First-principles data

* H_i in a-InGaZnO4 (quench rate 3 K/ps): HSE06 (remark: a learned potential made the glass; the activation energy is too high, to judge by measurements) sample-to-sample standard deviation of the long-range migration barrier out of the deepest site, charge state +1 0.18 eV